Simulation summary

With DFT-r2SCAN, we obtain for La2O2Te (I4/mmm) a theoretical density of 6.47 g/cm3, an energy relative to the most stable decomposition products of -220 meV per atom and a cohesive energy (E_coh) of 6.46 eV atom⁻¹.